Computed values

InTaO3 (100) surface (Fd-3m) / r2SCAN / surface energy 0.86 J/m²